Q: What does rSCAN give for δ′-dititanium nitride (-1.2% uniaxial strain along [001])?
A: The DOS near EF (about ±0.2 eV) is 0.444 states/eV per atom.